Simulation summary

Ni$_2$MnGa(100) surface (space group I4/mmm), 5.6 Å slab by MACE-MPA-0 (machine-learned potential) → surface formation energy 1.8 J/m²
Hf$_3$ZrTi$_2$N$_6$ (space group P$\bar{1}$), Ru replacing Ti (RuTi), sublattice concentration 1/4 by DFT (PBEsol) → substitution energy E$_{sub}$ 4.8 eV
PdNiGeSi (space group Pmc21), (010) surface, 5.9 Å film by DFT (PBEsol) → density of states within about 0.2 eV of the Fermi energy 0.504 states/eV per atom
zinc-blende AlP(110) surface, 7.7 Å slab by DFT (PBEsol) → nearest-neighbor distance averaged over all atoms 2.335 Å, vertical distance between the film's topmost and bottommost nuclei 6.204 Å, shortest nearest-neighbor distance 2.326 Å
Pt$_3$SSe$_5$ (space group P3m1), In replacing Pt (InPt) (site 2 of 3), sublattice concentration 1/12 by vdW-DF-C09 (remark: doubtful: it includes the strain energy of another functional's geometry) → substitution energy E$_{sub}$ -0.5 eV
InAl$_3$O$_6$ (space group R3), neutral vacancy on the Al sublattice (VAl) (site 2 of 3), 40 atoms per supercell by DFT (r2SCAN) → calculated maximum gap around the Fermi energy 3.511 eV, calculated HOMO-LUMO gap 0.000 eV
Al3N2As (space group Imm2), (100) surface, 6.6 Å film by DFT (PBE) → IP 5.3 eV
Na$_4$HgP$_2$ (space group R$\bar{3}$m), Se replacing P (SeP), sublattice concentration 1/8 by DFT (r2SCAN) → a-axis lattice constant 4.942 Å, c-axis length 25.72 Å, ⟨d$_{NN}$⟩ at the dopant site 2.558 Å, change in cell volume per atom -0.178 %
zinc-blende ZnS (space group F-43m), (110) surface, 9.5 Å film by DFT (r2SCAN) → nearest-neighbor distance averaged over all atoms 2.287 Å, vertical distance between the film's topmost and bottommost nuclei 7.882 Å, shortest nearest-neighbor distance 2.251 Å
PdNi$_3$GeSi (space group P2$_1$/m) by MACE-MPA-0 (machine-learned potential) → B$_0$ 170 GPa
In$_2$AlAsSb$_2$(11$\bar{2}$0) surface (space group P3m1), 9.0 Å slab by DFT (PBE) → IP 4.8 eV
Sn$_4$GeC$_3$ (space group P$\bar{4}$3m) by PET-OMAD-S (machine-learned potential) → V/N 19 Å^3/atom
MgO (space group Fm$\bar{3}$m), neutral H interstitial (H$_\text{i}$), 32-atom host supercell, O-rich regime by PBEsol+D3 (remark: doubtful: it includes the strain energy of another functional's geometry) → E$_f$ 3.6 eV
W$_3$MoS$_5$Se$_3$ (space group P3m1), As replacing Se (AsSe) (site 1 of 3), sublattice concentration 1/9 by PBE+D3(BJ) → calculated maximum gap around the Fermi energy 0.358 eV, calculated HOMO-LUMO gap 0.000 eV
TiGeSi (space group P2/c) by DFT (PBEsol) → V/N 15 Å^3/atom
ThRhGa (space group P-62m), (10-10) surface, 6.1 Å film by DFT (PBEsol) (remark: doubtful) → density of states within about 0.2 eV of the Fermi energy 0.680 states/eV per atom
Ta$_2$WMoS$_8$ (space group Cm) by DFT (PBE) → calculated band gap E$_g$ 0.0 eV
HfZr$_2$Se$_6$ (space group R$\bar{3}$), isolated sheet, 2 layers thick by HSE06@PBE → IP 6.0 eV
L12 PtNi$_3$ (space group Pm$\bar{3}$m) by DFT (LDA) → total magnetic moment per atom 0.6 μ_B/atom [expt.: saturation moment per atom = 0.415 μB (Cu3Au type, 0 K, ordered state)]
W (space group Im$\bar{3}$m) by revPBE → density of states within about 0.2 eV of the Fermi energy 0.445 states/eV per atom, average Fermi velocity 7.858 10⁵ m/s
TaSn$_2$S$_5$Se (space group Cm) by r2SCAN+rVV10 → calculated band gap E$_g$ 0.0 eV
CaF2-type NiSi$_2$(110) surface, 9.6 Å slab by revPBE (remark: doubtful: it includes the strain energy of another functional's geometry) → surface formation energy 1.1 J/m²
RuCoSi$_2$(100) surface (space group P2$_1$), 4.6 Å slab by DFT (PBE) → work function Φ 4.6 eV
InGaSe$_2$ (space group P$\bar{3}$m1), isolated sheet, 2 layers thick by PET-OMat-S+D3(BJ) (machine-learned potential) → cleavage energy 0.3 J/m²